Simulation summary

Task: estimate the SCAN result for Cr1 Hf3 N7 Nb3 [Cm] (+1.5% isotropic strain within the (010) plane).
Answer: N(E) within ~0.4 eV of EF 0.251 states/eV per atom, strain energy 7.595 meV per atom and mean in-plane normal stress in the tension-positive convention 7.039 GPa

Task: estimate the GGA-PBEsol result for Cd5ZnS6 [P3m1] (+1% biaxial strain in the (0001) plane).
Answer: strain energy 1.433 meV per atom and mean in-plane normal stress in the tension-positive convention 0.960 GPa

Task: estimate the r2SCANh result for GaLuO3 [R3].
Answer: calculated band-gap energy 4.67 eV

Q: What does PBE+D3(BJ) give for Al4TeSeS2 [P3m1] (+1% uniaxial strain along [11-20])?
A: The average lateral strain is -0.242 %.

Q: What does rev-vdW-DF2 give for B2 N1 P1 [P6̄m2] (remark: without LO-TO splitting)?
A: The highest-frequency Γ mode without LO–TO splitting is 1339 1/cm.

Q: What does GGA-PBEsol give for Ag1 Hf1 Ti1 [I4mm]?
A: The atomic volume is 18.2 A^3/atom.

Task: estimate the GGA-PBEsol result for Cr4 Mg1 Ni1 O8 [F4̄3m] (+2.4% isotropic strain within the (111) plane).
Answer: lattice parameter along the a axis 8.362 Å, ρ 4.766 g/cm3, ⟨dNN⟩ 1.977 Å, shortest O–neighbor distance in the first coordination shell 1.953 Å, longest O–neighbour distance in the first coordination sphere 2.008 Å and strain component in the direction normal to (111) -2.248 %

Q: What does GGA-PBEsol give for TaNbMoP3 [R3] (+1.6% biaxial strain in the (10-10) plane, other dimensions held)?
A: The N(E) within ~0.2 eV of EF is 0.447 states/eV per atom, the strain energy is 12.32 meV per atom and the mean in-plane normal stress in the tension-positive convention is 8.200 GPa.

Q: What does GGA-PBEsol give for Al2 N4 Sc1 Y1 [P2/m] (with the lattice vectors of ScInAl₂N₄)?
A: The modulus of rigidity (Hill average) is 153.2 GPa and the VRH Young's modulus is 383.0 GPa.

Q: What does PET-OMAD-S+D3(BJ) (machine-learned potential) give for Br3 Cl3 Cs2 Pb2 [Cm] (+1.6% isotropic strain within the (100) plane)?
A: The strain energy is 1.623 meV per atom and the mean in-plane normal stress in the tension-positive convention is 0.444 GPa.

Task: estimate the GW (G0W0@PBE) result for Al1 As1 Ga1 Sb1 [P3m1].
Answer: calculated band-gap energy 0.83 eV

Task: estimate the GW (G0W0@PBE) result for Al1 B2 N3 [Cm] (-1% [001] uniaxial strain).
Answer: calculated lowest direct band-gap energy E_dir 4.609 eV

Q: What does rev-vdW-DF2 give for Ge1 Se1 Sn1 Te1 [Pmn2₁] (+3% isotropic strain within the (010) plane)?
A: The mh* (harmonic average over directions) is 0.291 m_e, the strain energy is 11.33 meV per atom and the mean in-plane normal stress in the tension-positive convention is 2.077 GPa.

Task: estimate the GW (G0W0@PBEsol) result for Al2 Ga1 P3 [I4̄m2] (-1% isotropic strain within the (100) plane).
Answer: calculated lowest direct band-gap energy E_dir 2.493 eV

Task: estimate the GGA-PBE result for Cu2 Ni1 Pt1 [C2/m].
Answer: compression modulus 184 GPa

Q: What does HSE give for Ga1 In1 Se2 [Cm]?
A: The calculated band-gap energy is 1.14 eV.